First-principles data

hydroxylated α-cristobalite SiO2(101) (single silanols, 4.9 OH/nm²), band of the Si-O stretch of OH bonded to Si (mixed with the bend of OH bonded to Si; motion of the slab's own bonds; 6 modes per cell) at the reacting site before the step O-H* + SiMe3(OEt) → O-SiMe2(OEt)* + CH4, 1.6 nm² surface cell by rev-vdW-DF2 (remark: such values missed their lab check in r2SCAN+rVV10) => intensity-weighted ⟨ν̃_harm⟩ 894 1/cm